First-principles data

Compound; Space group; System; Method; Remark; Result
cubic Sr3B2N4; No. 221; -; DFT (r2SCAN); -; calculated E_gap 2.42 eV
rhombohedral Sr-Ir-Ga compound Sr2Ir3Ga; No. 166; (0001) slab; DFT (r2SCAN); -; specific surface energy 0.84 J/m²
triclinic Al2GeSe4; No. 1; -; r2SCAN+rVV10; -; E_form -0.69 eV atom⁻¹
crystal of GaAs with zinc doping of 10^16.4 per cm³, thermally annealed at 400 °C following 675 °C growth at anion share 0.38 under hydrogen at 10^−1 bar; -; -; our DFT code (r2SCAN); -; "log₁₀ of the free-hole density nh in cm⁻³ 16.39; acceptor transition level relative to the VBM 0.0222 eV; thermodynamic supersaturation -1.32 eV"
monoclinic Zn2ScNbN4 (zinc scandium niobium nitride); No. 6; -; DFT (r2SCAN); -; E_form -0.96 eV atom⁻¹
cubic Ca-Sn compound CaSn3; No. 221; compare: mixture; LDA against the same mixture; -; E(compound) − E(competing-phase mixture) in DFT-LDA -75 meV atom⁻¹
hexagonal SmNiSb (samarium nickel antimonide); No. 194; (11-20) slab; RPBE; -; O adsorption energy (RPBE) -1.63 eV
CAN-type GaPO4 at 365 K and 8 bar; -; -; PBE-D3(BJ); -; framework energy above the quartz analogue 10.3 kJ/mol per T
threefold-coordinated oxygen vacancy adjacent to Sn in polar HfO2 at Δμ(O) = −2 eV; -; -; VASP (HSE06 single points, Freysoldt); -; "optical trap depth E_opt for the first electron 4.88 eV; BE 0.129 eV"
tetragonal Ir-Be compound Ir3Be2; No. 139; -; DFT (r2SCAN); -; E_form -0.08 eV atom⁻¹
Ga3InAs4 strained by +0% and capped with CdS, anion layer first; -; -; HSE06 with PBE spin-orbit shift and PBE potential alignment; positive if it keeps its carrier in the second material; "offset between the valence band maxima 1.03 eV; offset between the conduction band minima 0.254 eV"
orthorhombic HoInCl6 (holmium indium chloride); No. 22; -; r2SCAN+rVV10; -; average volume per atom 28.1 Å³/atom